First-principles data

## Ru(CH3CH)Cp(CO)2 adsorbed on Ru(10-11)
rev-vdW-DF2 results
remark: some starts fell apart, so it may be short-lived
shortest Ru_ads–Ru_surf distance: 2.60 Å
minimum adsorbate–surface C–Ru distance: 2.03 Å
minimum adsorbate–surface O–Ru distance: 2.37 Å
longest carbon-carbon bond length in the adsorbate: 1.51 Å
largest Ru-C bond length inside the adsorbate: 2.52 Å
largest C-O bond length inside the adsorbate: 1.23 Å